DFT results

Crystal; System; Functional; Remark; Solute free-surface segregation energy, TaN fracture surface vs bulk Rh substitutional site (negative if favourable) [eV]
W at the coincidence interface of Rh(111) with N-terminated WC-type TaN(0001); one solute atom per 1.00 nm², matched at 16:13 surface cells, rotated by 13.9°, TaN strained by 1.5% and 1.5%; DFT-r2SCAN; "not checked against measurements; an idealized interface, with no sites tried inside the TaN; the host has moments that may be an artifact; may not be fully relaxed; the fracture surfaces are metastable"; 0.86